monoclinic Sr5N2Se2 (space group #12), (100) face, d_slab = 11.5 Å
functional: HSE06 hybrid DFT
computed band gap Eg: 1.62 eV

FeCo3Ge (space group Cmcm), (110) surface, 7.6 Å film
functional: HSE03
computed band gap Eg: 0.00 eV

tetragonal VTiSi (space group #129)
functional: LAK
computed band gap Eg: 0.00 eV

monoclinic Al8Mo2W (space group #12), (100) face, d_slab = 9.0 Å
functional: HSE06 hybrid DFT
computed band gap Eg: 0.00 eV